Simulation summary

LuAgSe2 (space group R-3m) / r²SCAN / ρ_calc: 7.83 g cm⁻³ / energy relative to competing phases: 33 meV per atom / E_coh: 4.39 eV per atom; vs observed: LuAgSe2 (orthorhombic, AgErSe2 type, P212121): density 7.64 g/cm³ (X-ray density)